Calculated properties

HfMgTi2Sb2 (space group I4mm), on the lattice of HfMgTi2Bi2 / PBEsol / G_Hill 30.27 GPa / Young's modulus (Voigt–Reuss–Hill average) 79.00 GPa / elastic stiffness coefficient c11 98.83 GPa / elastic stiffness coefficient c12 48.11 GPa / elastic stiffness coefficient c13 44.78 GPa / elastic stiffness coefficient c33 139.8 GPa
ZrCuGe (space group P4/nmm) / MACE-MPA-0 (machine-learned potential) / G_Hill 62.59 GPa / Young's modulus (Voigt–Reuss–Hill average) 158.9 GPa / elastic stiffness coefficient c11 192.5 GPa / elastic stiffness coefficient c12 84.03 GPa / elastic stiffness coefficient c13 84.03 GPa / elastic stiffness coefficient c33 152.1 GPa